* Cr (Im-3m), (311) surface, 3.8 Å film: MACE-MPA-0 (machine-learned potential) surface formation energy 3.3 J/m2 [observed: Cr (bcc, Im-3m): mean surface energy = 2.32 J/m² (best value, extrapolated to 0 K)]
* orthorhombic CuFePd$_{3}$ (Cmcm), (001)-oriented surface, 3.9 Å thick film: PBEsol+SOC surface formation energy 2.0 J/m2